Task: estimate the HSE result for tetragonal SrAgSeF in P4/nmm.
Answer: calculated band gap 2.1 eV

Task: estimate the an optimally tuned hybrid with spin-orbit coupling result for Lu2HgF8 in Cm.
Answer: calculated band gap 8.0 eV

Q: What does HSE give for tetragonal TlCuZnS2 in I-4m2?
A: The calculated band gap is 1.8 eV.

Task: estimate the r²SCAN result for hexagonal CaAl2P2 in P63/mmc.
Answer: calculated band gap 0.5 eV

Q: What does r²SCAN give for cubic LiTi2Al in Fm-3m?
A: The calculated band gap is 0.0 eV.

Q: What does r2SCAN+U give for BiCoO(AsO4) in P-1?
A: The calculated band gap is 3.3 eV.

Task: estimate the r2SCAN+rVV10 result for monoclinic Fr2Sr2BiAs in P21/m.
Answer: calculated band gap 1.3 eV

Q: What does optB86b-vdW give for Pt2Te3 in R-3m?
A: The calculated band gap is 0.0 eV.

Q: What does an optimally tuned hybrid give for hexagonal Ca4OCl6 in P63mc?
A: The calculated band gap is 8.0 eV.

Q: What does HSE give for monoclinic LiAlH4 in Cc?
A: The calculated band gap is 6.7 eV.

Q: What does GGA-PBE give for orthorhombic Gd2OsB6 in Pmma?
A: The calculated band gap is 0.0 eV.

Q: What does r²SCAN give for YIr2P2 in P3121?
A: The calculated band gap is 0.0 eV.